Calculated properties

Task: estimate the optB88-vdW//rev-vdW-DF2 result for the reaction Ir(CH2CHCHCH2)(Cp)* → Ir(CH2CHCHCH2)* + (Cp)* on Ir(211) (remark: the same calculation in rev-vdW-DF2 missed its lab check; the saddle has no imaginary mode on a rigid slab; the barrier may be far too high, as the path may not begin at the reactant's lowest pose; DFT didn't follow the whole path).
Answer: activation barrier from the adsorbed reactant 0.77 eV and energy of the transition state relative to the gas-phase reactant -3.52 eV

Q: What does r2SCAN+rVV10//rev-vdW-DF2 give for the reaction CNH* → NH* + C* on Si-terminated PtSi(011) (axes b < a < c) (remark: the same calculation in rev-vdW-DF2 missed its lab check; the surface itself rearranges)?
A: The activation barrier from the adsorbed reactant is 2.35 eV.

Task: estimate the rev-vdW-DF2 result for the splitting of adsorbed SiCl2I2 into adsorbed SiCl2I and one iodine adatom on the silicon-terminated (210) face of TiSi (axis lengths b < c < a) (remark: this method missed its lab check; an adsorbate has partly split; the barrier may be too low, as DFT didn't follow the whole path; it probably has a faster way to split).
Answer: activation barrier from the adsorbed reactant 0.05 eV

Task: estimate the optB88-vdW//rev-vdW-DF2 result for the reaction MoOCl3* → MoCl3* + O* on Mo(321) (remark: the same calculation in rev-vdW-DF2 missed its lab check; it probably has a faster way to split; a reactant or product has no intact minimum; further bonds break past the saddle).
Answer: activation barrier from the adsorbed reactant 0.50 eV and energy of the transition state relative to the gas-phase reactant -5.85 eV

Task: estimate the rev-vdW-DF2 result for CNH2_ads → NH2_ads + C_ads on Mo2N(001) (β phase, Mo/N surface termination) (remark: this method missed its lab check).
Answer: activation barrier from the adsorbed reactant 0.59 eV

Q: What does optB88-vdW//rev-vdW-DF2 give for the dissociation of Ti(cyclo[CCHCHCHCH])Cl3* into TiCl3* and cyclo[CCHCHCHCH]* on N/Ti-terminated TiN(100) (remark: the same calculation in rev-vdW-DF2 missed its lab check; close to its periodic image, so may depend on the cell's size)?
A: The activation barrier from the adsorbed reactant is 2.10 eV.

Q: What does r2SCAN+rVV10//rev-vdW-DF2 give for the reaction CHOH* → COH* + H* on Al-terminated θ-CuAl2(001) (remark: the same calculation in rev-vdW-DF2 missed its lab check)?
A: The activation barrier from the adsorbed reactant is 2.00 eV.

Q: What does rev-vdW-DF2 give for the dissociation of CNH2* into CNH* and H* on N-terminated ε-TaN(10-11) (remark: this method missed its lab check)?
A: The activation barrier from the adsorbed reactant is 1.08 eV.

Q: What does optB88-vdW//rev-vdW-DF2 give for the surface reaction WO2Br2_ads → WO2Br_ads + Br_ads on single-crystal W(110) (remark: the same calculation in rev-vdW-DF2 missed its lab check; a bond is so stretched that an adsorbate may be little more than its pieces)?
A: The activation barrier from the adsorbed reactant is 0.30 eV.

Q: What does rev-vdW-DF2 give for the reaction Ni(iPr-dad)* → Ni* + iPr-dad* on Ni/Si-terminated NiSi(111) (iPr-dad: 1,4-diisopropyl-1,4-diazabutadiene) (remark: this method missed its lab check; the barrier may be too low, as DFT didn't follow the whole path; the barrier may be far too high, as the path may not begin at the reactant's lowest pose)?
A: The activation barrier from the adsorbed reactant is 1.07 eV.

Task: estimate the optB88-vdW//rev-vdW-DF2 result for the reaction CH2NH* → CH2* + NH* on Si-terminated IrSi(011) (axes b < a < c) (remark: the same calculation in rev-vdW-DF2 missed its lab check).
Answer: activation barrier from the adsorbed reactant 1.72 eV and energy of the transition state relative to the gas-phase reactant 0.09 eV

Task: estimate the optB88-vdW//rev-vdW-DF2 result for the surface reaction CH3I_ads → CH3_ads + I_ads on single-crystal Rh(111) (remark: the same calculation in rev-vdW-DF2 missed its lab check).
Answer: activation barrier from the adsorbed reactant 0.43 eV and energy of the transition state relative to the gas-phase reactant -0.74 eV

Task: estimate the r2SCAN+rVV10//rev-vdW-DF2 result for loss of one H atom from adsorbed CHNH to the surface, forming CNH* and H*, on Si-terminated Mo5Si3(110) (remark: the same calculation in rev-vdW-DF2 missed its lab check; the barrier may be too low, as DFT didn't follow the whole path; a much lower path may exist).
Answer: activation barrier from the adsorbed reactant 1.40 eV

Q: What does r2SCAN+rVV10//rev-vdW-DF2 give for the H-elimination step BHOCH(CH2N(CH3)2)(CH3)(ad) → BOCH(CH2N(CH3)2)(CH3)(ad) + H(ad) on Cu(111) (remark: the same calculation in rev-vdW-DF2 missed its lab check)?
A: The activation barrier from the adsorbed reactant is 0.38 eV.

Task: estimate the r2SCAN+rVV10//rev-vdW-DF2 result for the reaction RuI3* → RuI2* + I* on Ru(0001) (remark: the same calculation in rev-vdW-DF2 missed its lab check).
Answer: activation barrier from the adsorbed reactant 0.14 eV

Q: What does rev-vdW-DF2 give for the reaction cyclo[CH(SiCl2)CHCHCHCH]* → (Cp)* + SiCl2* on Sc/Si-terminated ScSi(010) (axes c < a < b) (remark: this method missed its lab check; the program warned about an electronic state; the saddle is mainly another motion than the bond's breaking; further bonds break past the saddle)?
A: The activation barrier from the adsorbed reactant is 0.37 eV.